Compound & Space group & Method & Result \\
\hline
Ir3Ni & I4/mmm & r²SCAN & N_3d(EF) of Ni in states/(eV·Ni atom) 1.17; N_5d(EF) of Ir in states/(eV·Ir atom) 0.86 \\
ZnSr3Sb2O9 & P-3m1 & r²SCAN & electron effective mass m* 0.25 m_0 \\